Calculated properties

Q: What does HSE12s give for the (010) facet of ZnSe in Pmmn, orthorhombic (film 12.3 angstroms in thickness)?
A: The valence band maximum below the vacuum level is 6.3 eV.
Measurements on ZnSe (phase not stated) find an ionisation energy of 6.82 eV (photothreshold).

Task: estimate the Stillinger-Weber (force field) result for Cd<sub>2</sub>Zn<sub>4</sub>S<sub>5</sub>Te in P3, trigonal.
Answer: volume 23 Å3/atom